Q: What does DFT-PBE give for MnPt2Co in P3m1 (remark: not the ground state)?
A: The net magnetic moment is 1.45 μB/atom.

Task: estimate the RPBE result for VSe in Cmcm (+0.75% shear strain between [010] and [001]).
Answer: net magnetic moment 0.00 μB/atom

Q: What does DFT-PBEsol give for NaScMn4As4 in C2/m (+2% biaxial strain in the (010) plane, other dimensions held)?
A: The net magnetic moment is 0.73 μB/atom.

Q: What does PBE+D3(BJ) give for monoclinic Mg3CuO4 in C2/m?
A: The net magnetic moment is 0.12 μB/atom.

Q: What does DFT-PBEsol give for monoclinic Pb2HfRuO6 in C2/m?
A: The net magnetic moment is 0.20 μB/atom.

Q: What does DFT-PBE give for Co2Si5P7 in P21?
A: The net magnetic moment is 0.00 μB/atom.

Q: What does PBE+U give for monoclinic Sr3FeTa2O9 in C2?
A: The net magnetic moment is 0.27 μB/atom.

Task: estimate the DFT (r2SCAN) result for FeB2N3 in R32 (spins alternating (10-10) planes).
Answer: net magnetic moment 0.00 μB/atom

Q: What does DFT-PBEsol give for rhombohedral RuCo3Si4 in R3 (-1% equibiaxial strain in (0001))?
A: The net magnetic moment is 0.10 μB/atom.

Q: What does optB88-vdW give for Heusler TiCo2Mn in Fm-3m?
A: The net magnetic moment is 1.24 μB/atom.

Q: What does r²SCANh give for hexagonal CsNiCl3 in P6_3/mmc (-1.2% uniaxial strain parallel to [0001])?
A: The net magnetic moment is 0.40 μB/atom.

Task: estimate the PBE+U result for triclinic Hg2Mn3VO8 in P-1.
Answer: net magnetic moment 1.00 μB/atom

Q: What does DFT-PBE give for V2S5 in P2/m (at 1.5 GPa)?
A: The net magnetic moment is 0.12 μB/atom.

Task: estimate the DFT-PBE result for orthorhombic Hf2Cr3B6 in Cmmm.
Answer: net magnetic moment 0.00 μB/atom

Q: What does DFT-PBEsol give for monoclinic TaRuO4 in P2_1/c?
A: The net magnetic moment is 0.04 μB/atom.

Task: estimate the PBE+U result for hexagonal EuNiAs in P6_3/mmc.
Answer: net magnetic moment 2.32 μB/atom

Q: What does DFT-PBE give for Fe2GaP in P21 (+4.5% biaxial strain in the (001) plane)?
A: The net magnetic moment is 0.49 μB/atom.

Q: What does DFT-PBEsol give for hexagonal GdNi5 in P6/mmm (-1.5% uniaxial strain parallel to [11-20])?
A: The net magnetic moment is 1.37 μB/atom.
When unstrained GdNi5 (CaCu5 type, P6/mmm) is measured, the saturation moment per atom is 1.02 μB (1.4 K).

Task: estimate the revTPSS result for hexagonal Cr4AlSnC2 in P-6m2 (+1.2% equibiaxial strain in (0001)).
Answer: net magnetic moment 0.45 μB/atom

Task: estimate the DFT-PBEsol result for hexagonal Cu2NiSe3 in P-6m2 (at 1.5 GPa) (remark: doubtful: the smearing may have much effect on the result).
Answer: net magnetic moment 0.00 μB/atom

Q: What does DFT (LDA) give for hexagonal NiAg in P-6m2 (remark: doubtful)?
A: The net magnetic moment is 0.06 μB/atom.

Q: What does DFT-PBEsol give for hexagonal Fe2SbTe in P-6m2 (+1.6% uniaxial strain parallel to [0001])?
A: The net magnetic moment is 0.57 μB/atom.

Task: estimate the DFT-PBEsol result for DyAuSn in P63mc.
Answer: net magnetic moment 1.59 μB/atom

Task: estimate the DFT-PBE result for trigonal PbV5Ge6 in P3m1 (remark: doubtful: the cell's symmetry or starting geometry may have kept it from a lower structure).
Answer: net magnetic moment 0.32 μB/atom